DFT results

aqueous-phase Si–Cl bond cleavage by H2O in a SiH(SiH3)2–Cl cluster representing silicon after halogen etching, pure water, 3 explicit water molecules added, via the associative pathway; ωB97M-V/SMD//B3LYP-D4 (remark: this method missed its lab check; rough, as its top isn't a saddle); activation free energy at 25 °C (largest rise from the reactants or any earlier minimum) 27.4 kJ/mol; log₁₀(k_TST/s⁻¹) per bond (pure H₂O, 25 °C) 8.0
the aqueous cleavage of the Ga-As bond of Ga(OH)2(H2O)-AsH2 (a cluster model of GaAs) by H3PO4, 3 further explicit waters, etchant at 1 mol/L, a path on which the metal first binds the new group; r2SCAN-D4/SMD//B3LYP-D4 (remark: this method missed its lab check; the metal has fewer neighbors than in many solids, so may react far more easily than its film; the metal may hold too few waters; ωB97M-V's barriers on metals are below measured ones); activation free energy at 25 °C (largest rise from the reactants or any earlier minimum) 58.8 kJ/mol; log10 of the Eyring rate constant per bond (s⁻¹) at 25 °C and 1 M etchant 2.5
aqueous cleavage of the Si-Si bond of Si(OH)3-SiH2BH3⁻ (a cluster model of boron-doped silicon) by HF, 3 extra explicit H2O, [etchant] = 1 M, associative pathway; PBE0-D3(BJ)/SMD//B3LYP-D4 (remark: this method missed its lab check); activation free energy at 25 °C (largest rise from the reactants or any earlier minimum) 167.0 kJ/mol; log10 of the Eyring rate constant per bond (s⁻¹) at 25 °C and 1 M etchant -16.5
Ge–Si oxidation by H2O2(aq) in SiGe modeled as the Ge(SiH3)(OH)2-SiH3 cluster, no further explicit waters, etchant at 1 mol/L, one-step oxidation; ωB97M-V/C-PCM//B3LYP-D4 (remark: this method missed its lab check; B3LYP-D4 and ωB97M-V disagree, so the saddle may be misplaced; a lower path may exist; probably too high, as this functional overestimates saddles with a long O-O bond; ωB97M-V's barriers for Ge and SiGe are far above those from measured etch rates); activation free energy at 25 °C (largest rise from the reactants or any earlier minimum) 160.4 kJ/mol; log10 of the Eyring rate constant per bond (s⁻¹) at 25 °C and 1 M etchant -15.3
aqueous-phase reaction of H2O with SiH2(SiH3)-SiH3 (Si cluster model) that breaks the Si-Si bond, in neat water with 3 additional explicit waters, direct route without adduct formation; LC-ωPBE-D3(BJ)/SMD//B3LYP-D4 (remark: this method missed its lab check); activation free energy at 25 °C (largest rise from the reactants or any earlier minimum) 140.4 kJ/mol; log₁₀(k_TST/s⁻¹) per bond (pure H₂O, 25 °C) -11.8
neutral Si–O bond hydrolysis in Si(OH)F2–OSi(OH)3 (SiO2 cluster model) in water, pure water, 3 explicit water molecules added, via the associative pathway; r2SCAN-D4/SMD//B3LYP-D4 (remark: this method missed its lab check); activation free energy at 25 °C (largest rise from the reactants or any earlier minimum) 43.2 kJ/mol; log₁₀(k_TST/s⁻¹) per bond (pure H₂O, 25 °C) 5.2
neutral Sc–O bond hydrolysis in ScF2(H2O)–OSc(OH)2(H2O) (Sc2O3 cluster model) in water, extra explicit H2O: 3, medium: pure water, reaction: hydrolysis; r2SCAN-D4/SMD//B3LYP-D4 (remark: this method missed its lab check; the metal has fewer neighbors than in many solids, so may react far more easily than its film; the metal may hold too few waters; ωB97M-V's barriers on metals are below measured ones; forms with a further bridge, which can be much lower, were left out); activation free energy at 25 °C (largest rise from the reactants or any earlier minimum) 49.4 kJ/mol; log₁₀(k_TST/s⁻¹) per bond (pure H₂O, 25 °C) 4.1
attack of HF(aq) that breaks the Si–N bond of Si(NH2)2(OH)-NH2 (a cluster representing silicon nitride), 3 extra explicit H2O, [etchant] = 1 M, associative alternative to the lowest pathway found; DLPNO-CCSD(T)/CBS//B3LYP-D4 plus ωB97M-V/SMD solvation (remark: this method missed its lab check; ωB97M-V's Si-N barriers are far below those from measured etch rates); activation free energy at 25 °C (largest rise from the reactants or any earlier minimum) 20.7 kJ/mol
the aqueous cleavage of the Si-N bond of SiH-NH at a corner of the cage Si4(NH)6, whose other corners bear H (a cluster model of silicon nitride) by acid hydrolysis with H3O⁺, 3 further explicit waters, etchant at 1 mol/L, an alternative to the lowest path found, associative path; r2SCAN-D4/SMD//B3LYP-D4 (remark: this method missed its lab check; rough, as a constrained structure stands in for a saddle; a structure keeps a stray imaginary mode; ωB97M-V's Si-N barriers are far below those from measured etch rates); activation free energy at 25 °C (largest rise from the reactants or any earlier minimum) 9.7 kJ/mol
breaking of the Si-N bond by OH⁻(aq) in SiN_x modeled as the cluster SiF3-NH2, 3 extra explicit H2O, [etchant] = 1 M, associative pathway; r2SCAN-D4/SMD//B3LYP-D4 (remark: this method missed its lab check; ωB97M-V's Si-N barriers are far below those from measured etch rates); activation free energy at 25 °C (largest rise from the reactants or any earlier minimum) 34.7 kJ/mol; log10 of the Eyring rate constant per bond (s⁻¹) at 25 °C and 1 M etchant 6.7
Si–N bond cleavage in Si(OH)3-N(CH3)2 (a cluster model of SiCN) by HF2⁻ in aqueous solution, 3 extra explicit H2O, [etchant] = 1 M, associative pathway; ωB97M-V/C-PCM//B3LYP-D4 (remark: this method missed its lab check; ωB97M-V's Si-N barriers are far below those from measured etch rates); activation free energy at 25 °C (largest rise from the reactants or any earlier minimum) 24.0 kJ/mol; log10 of the Eyring rate constant per bond (s⁻¹) at 25 °C and 1 M etchant 8.6
the aqueous cleavage of the In-As bond of In(OH)2(H2O)-AsH2 (a cluster model of InAs) by acetic acid, 3 further explicit waters, etchant at 1 mol/L, an alternative to the lowest path found, a path on which the metal first binds the new group; LC-ωPBE-D3(BJ)/SMD//B3LYP-D4 (remark: this method missed its lab check; the vibrations don't confirm a saddle; the metal has fewer neighbors than in many solids, so may react far more easily than its film; the metal may hold too few waters; ωB97M-V's barriers on metals are below measured ones); activation free energy at 25 °C (largest rise from the reactants or any earlier minimum) 84.4 kJ/mol
Ge–Si bond cleavage in Ge(GeH3)(SiH3)(OH)-SiH3 (a cluster model of SiGe) by HF in aqueous solution, 1 M etchant, +3 explicit H2O, direct reaction, no adduct formed; PBE0-D3(BJ)/SMD//B3LYP-D4 (remark: this method missed its lab check; ωB97M-V's barriers for Ge and SiGe are far above those from measured etch rates); activation free energy at 25 °C (largest rise from the reactants or any earlier minimum) 152.6 kJ/mol; log10 of the Eyring rate constant per bond (s⁻¹) at 25 °C and 1 M etchant -13.9
aqueous cleavage of the In-O bond of [In(OH)3-OSi(OH)3]⁻ (a cluster model of a silicate of In) by F⁻, 3 additional explicit water molecules, 1 M etchant, pathway in which the metal first binds the incoming group; PBE0-D3(BJ)/SMD//B3LYP-D4 (remark: this method missed its lab check; continuum solvation is poor at so high a charge; the metal has fewer neighbors than in many solids, so may react far more easily than its film; the metal may hold too few waters; ωB97M-V's barriers on metals are below measured ones; forms with a further bridge, which can be much lower, were left out); activation free energy at 25 °C (largest rise from the reactants or any earlier minimum) 41.9 kJ/mol; log10 of the Eyring rate constant per bond (s⁻¹) at 25 °C and 1 M etchant 5.4
Si–O bond cleavage in Si(OSiH3)F2-OSiH3 (a cluster model of SiO2) by HF in aqueous solution, 2 extra explicit H2O, [etchant] = 1 M, associative pathway; ωB97M-V/C-PCM//B3LYP-D4 (remark: this method missed its lab check; rough, as its top isn't a saddle); activation free energy at 25 °C (largest rise from the reactants or any earlier minimum) 60.3 kJ/mol; log10 of the Eyring rate constant per bond (s⁻¹) at 25 °C and 1 M etchant 2.2
Si–N bond cleavage in Si(NHSiH3)(OSiH3)(OH)-NHSiH3 (silicon oxynitride cluster model) via acid hydrolysis with H3O⁺ in water, 3 extra explicit H2O, [etchant] = 1 M, associative pathway; ωB97M-V/C-PCM//B3LYP-D4 (remark: this method missed its lab check; ωB97M-V's Si-N barriers are far below those from measured etch rates); activation free energy at 25 °C (largest rise from the reactants or any earlier minimum) 52.3 kJ/mol; log10 of the Eyring rate constant per bond (s⁻¹) at 25 °C and 1 M etchant 3.6
hydrolytic cleavage of Si–H by liquid water in the Si(GeH3)3–H cluster representing SiGe, pure water, 3 explicit water molecules added, via the associative pathway; ωB97M-V/C-PCM//B3LYP-D4 (remark: this method missed its lab check); activation free energy at 25 °C (largest rise from the reactants or any earlier minimum) 151.4 kJ/mol; log₁₀(k_TST/s⁻¹) per bond (pure H₂O, 25 °C) -13.7
H3O⁺-assisted cleavage of the Si–N bond of SiF3-N(SiH3)2 (a Si3N4 model cluster) by HF in water, associative mechanism, not the lowest pathway located, 3 additional explicit waters, preformed etchant complex at 1 mol/L; LC-ωPBE-D3(BJ)/SMD//B3LYP-D4 (remark: this method missed its lab check; ωB97M-V's Si-N barriers are far below those from measured etch rates); activation free energy at 25 °C (largest rise from the reactants or any earlier minimum) 50.5 kJ/mol
Si–N bond-breaking reaction of SiF3-N(SiH3)2 (a cluster representing silicon nitride) with HF and H3PO4 in water, associative mechanism, not the lowest pathway located, 3 additional explicit waters, preformed etchant complex at 1 mol/L; r2SCAN-D4/SMD//B3LYP-D4 (remark: this method missed its lab check; ωB97M-V's Si-N barriers are far below those from measured etch rates); activation free energy at 25 °C (largest rise from the reactants or any earlier minimum) 46.8 kJ/mol
Ga-Sb bond breaking by acid hydrolysis (H3O⁺, aqueous) in the Ga(OH)2(H2O)-SbH2 cluster model of GaSb, with 3 extra water molecules treated explicitly, 1 mol L⁻¹ etchant, via hydrolysis; ωB97M-V/C-PCM//B3LYP-D4 (remark: this method missed its lab check; the metal has fewer neighbors than in many solids, so may react far more easily than its film; the metal may hold too few waters; ωB97M-V's barriers on metals are below measured ones); activation free energy at 25 °C (largest rise from the reactants or any earlier minimum) 115.7 kJ/mol; log10 of the Eyring rate constant per bond (s⁻¹) at 25 °C and 1 M etchant -7.5
the aqueous oxidation of the Ge-H bond of GeH2(GeH3)-H (a cluster model of germanium) by H2O2, 3 further explicit waters, etchant at 1 mol/L, one-step oxidation; r2SCAN-D4/SMD//B3LYP-D4 (remark: this method missed its lab check; B3LYP-D4 and ωB97M-V disagree, so the saddle may be misplaced; ωB97M-V's barriers for Ge and SiGe are far above those from measured etch rates); activation free energy at 25 °C (largest rise from the reactants or any earlier minimum) 92.3 kJ/mol; log10 of the Eyring rate constant per bond (s⁻¹) at 25 °C and 1 M etchant -3.4
the aqueous cleavage of the Si-Sn bond of SiH2(OH)-SnH3 (a cluster model of SiGeSn) by water, 3 further explicit waters, in pure water, direct path with no adduct; r2SCAN-D4/SMD//B3LYP-D4 (remark: this method missed its lab check); activation free energy at 25 °C (largest rise from the reactants or any earlier minimum) 43.6 kJ/mol; log₁₀(k_TST/s⁻¹) per bond (pure H₂O, 25 °C) 5.1
aqueous-phase Si–N bond scission by HF + H3O⁺ in the SiCN model cluster Si(OH)3-N(CH3)2, associative route in 1 M pre-associated etchant with 3 extra explicit solvent waters; ωB97M-V/C-PCM//B3LYP-D4 (remark: this method missed its lab check; ωB97M-V's Si-N barriers are far below those from measured etch rates); activation free energy at 25 °C (largest rise from the reactants or any earlier minimum) 38.8 kJ/mol; log10 k (Eyring, per bond, k in s⁻¹, 25 °C, 1 M preassociated etchant) 6.0
the aqueous cleavage of the Ga-O bond of Ga(OH)2(H2O)-OSi(OH)3 (a cluster model of a silicate of Ga) by HCl, 3 further explicit waters, etchant at 1 mol/L, its parts already together, a path on which the metal first binds the new group; ωB97M-V/SMD//B3LYP-D4 (remark: this method missed its lab check; the metal has fewer neighbors than in many solids, so may react far more easily than its film; the metal may hold too few waters; ωB97M-V's barriers on metals are below measured ones; forms with a further bridge, which can be much lower, were left out); activation free energy at 25 °C (largest rise from the reactants or any earlier minimum) 30.2 kJ/mol; log10 k (Eyring, per bond, k in s⁻¹, 25 °C, 1 M preassociated etchant) 7.5